[r2SCAN+D3(BJ)-ATM] ordered In0.25Al0.75P0.25As0.75 (space group Pmm2, #25), pressurized to 8 GPa: lowest optical phonon at the zone centre (negative if imaginary) = 49.93 cm⁻¹, mean electronic relative permittivity = 8.346, long-wavelength refractive index (mean over directions) = 2.889
[PET-MAD-S 1.6 (machine-learned potential)] SrCuSi (space group P63/mmc): lowest optical phonon at the zone centre (negative if imaginary) = 83.73 cm⁻¹
[HISS] CdO (space group Fm-3m), -0.8% biaxial strain in the (001) plane: lowest optical phonon at the zone centre (negative if imaginary) = 230.6 cm⁻¹
[PBEsol] rubidium lithium arsenide (RbLi2As) (space group R-3m, #166): lowest optical phonon at the zone centre (negative if imaginary) = 44.21 cm⁻¹